First-principles data

[MACE-MPA-0+D3(BJ) (machine-learned potential)] H2HgNCl (space group Pmma, No. 51), uniaxially strained by +0.5% along [010]: strain energy = 0.031 meV/atom, longitudinal stress in uniaxial tension (+) or compression (−) = 0.123 GPa